{"compound": "MgAl2S4", "space_group": "P-3m1, No. 164", "system": "temperature: 300, mass of: Mg, mass: 55.8", "method": "Boltzmann equation in r2SCAN+rVV10, with Mg's mass set to 55.8", "coherence fraction κC/(κP + κC) at 300 K from r2SCAN BTE calculations with one element's mass modified [%]": 0.70, "r2SCAN BTE 4ph share of heat-carrying phonon scattering at T = 300 K with mass substitution on one element [%]": 5.9, "phonon mean free path at 50% cumulative lattice thermal conductivity at 300 K (BTE, r2SCAN, one element's mass changed) [nm]": 52.5, "BTE-calculated LTC along the a axis at 300 K using r2SCAN with one element assigned a different mass [W m-1 K-1]": 21.14, "r2SCAN lattice thermal conductivity κ_lat in the b direction at 300 K from the Boltzmann transport equation with one element's mass altered [W m-1 K-1]": 21.14, "κL along c at 300 K (r2SCAN BTE, mass of one atomic species changed) [W m-1 K-1]": 3.11}